Computed values

compound  space group  method  result
CaCrSb  Pnma  UppASD on a fit to orders in HSE06  AFM transition temperature T_N (as used in spin dynamics) 290 K
AgF2  Cmce  UppASD on a fit to orders in HSE06  AFM transition temperature T_N (as used in spin dynamics) 282 K
trigonal SrOs2O6  P-31m, No. 162  UppASD on a fit to orders in HSE06  AFM transition temperature T_N (as used in spin dynamics) 466 K; f_max of the magnon dispersion at 300 K 27.9 THz; highest-energy magnon linewidth at 300 K 3.1 THz
tetragonal Sr3FeSbO7  I4mm, No. 107  UppASD on a fit to orders in HSE06  AFM transition temperature T_N (as used in spin dynamics) 374 K; f_max of the magnon dispersion at 300 K 14.6 THz; highest-energy magnon linewidth at 300 K 2.0 THz
tetragonal CaYFeO4  P4/nmm, No. 129  UppASD on a fit to orders in HSE06  AFM transition temperature T_N (as used in spin dynamics) 524 K; f_max of the magnon dispersion at 300 K 20.4 THz; highest-energy magnon linewidth at 300 K 1.8 THz
trigonal SrRu2O6  P-31m, No. 162  UppASD on a fit to orders in HSE06  AFM transition temperature T_N (as used in spin dynamics) 367 K; f_max of the magnon dispersion at 300 K 21.9 THz; highest-energy magnon linewidth at 300 K 3.3 THz
SmCu3Fe4O12  Im-3  UppASD on a fit to orders in HSE06  AFM transition temperature T_N (as used in spin dynamics) 651 K; f_max of the magnon dispersion at 300 K 14.6 THz; highest-energy magnon linewidth at 300 K 1.3 THz
orthorhombic cobalt trifluoride (CoF3)  Cmmm, No. 65  UppASD on a fit to orders in HSE06  AFM transition temperature T_N (as used in spin dynamics) 756 K; f_max of the magnon dispersion at 300 K 19.9 THz; highest-energy magnon linewidth at 300 K 1.3 THz